- CdBrCl (space group P3m1): r²SCAN+rVV10 mean Bader basin volume V_Bader of Cd 16.4 Å³, mean Bader basin volume V_Bader of Br 33.7 Å³, mean Bader basin volume V_Bader of Cl 29.7 Å³